Ru(0001), with a full layer of H in fcc hollows, MoO2Cl2 adsorbed, 1.01 nm² cell | r2SCAN+rVV10 | shortest adsorbate–surface O–Ru distance (O of the adsorbate, Ru of the surface): 3.35 Å | net molecular charge in the adsorbed state (Bader partitioning): -0.05 e